[a mean-field microkinetic model on r2SCAN+rVV10//rev-vdW-DF2 (worse than guessing on published processes)] thermal ALD of Ru on Ru(0001) from Ru(acac)3, then O2, then CH3OH, doses: 10 Pa for 2 s then 100 Pa for 10 s then 100 Pa for 10 s, with 5 s purges, acac: acetylacetonate (remark: this model missed its lab check; the model has no sink for the precursor's carbon, so any that stays limits growth; no sign that the precursor is stable): upper temperature limit of the ALD window (scanned from 50 to 400 °C) = 400 °C
[a mean-field microkinetic model on optB88-vdW//rev-vdW-DF2 (worse than guessing on published processes)] AB-type thermal ALD of Rh on the Rh(111) surface (A = Rh(hfac)(CO)2, B = H2O2), doses: 10 Pa for 2 s then 100 Pa for 10 s, with 5 s purges, hfac: hexafluoroacetylacetonate (remark: this model missed its lab check; depends on steps whose barriers are unknown; the model has no sink for the precursor's carbon, so any that stays limits growth; no sign that the precursor is stable): upper temperature limit of the ALD window (scanned from 50 to 400 °C) = 400 °C
[a mean-field microkinetic model on r2SCAN+rVV10//rev-vdW-DF2 (worse than guessing on published processes)] thermal ALD of iridium on Ir(111) from (methylcyclopentadienyl)(1,3-cyclohexadiene)iridium with consecutive O2 and CH3OH pulses, doses: 10 Pa for 2 s then 100 Pa for 10 s then 100 Pa for 10 s, with 5 s purges, chd: 1,3-cyclohexadiene (remark: this model missed its lab check; the model has no sink for the precursor's carbon, so any that stays limits growth; no sign that the precursor is stable): upper temperature limit of the ALD window (scanned from 50 to 400 °C) = 375 °C